{"compound": "CaMgAgGa", "space_group": "F-43m", "system": "Li substituting for Ag, 1 in 8", "method": "HSE06 hybrid DFT", "substitutional energy [eV]": 0.02}
{"compound": "Fe3GaSn2", "space_group": "P6/mmm", "system": "neutral Ga on the Fe site, supercell of 36 atoms", "method": "r²SCAN+rVV10", "maximum atom-resolved spin moment [μB]": 2.549}
{"compound": "InAl5As5Sb", "space_group": "Cm", "system": "neutral In self-interstitial, supercell size: 36 atoms, reference: pure elements", "method": "DFT-LDA", "remark": "doubtful: it includes the strain energy of another functional's geometry", "formation enthalpy [eV]": 2.27}
{"compound": "Pt8Al", "space_group": "I4/mmm", "system": "(100) surface, 8.3 Å film", "method": "HSEsol", "remark": "doubtful: it includes the strain energy of another functional's geometry", "surface energy per unit area [J m⁻²]": 2.51}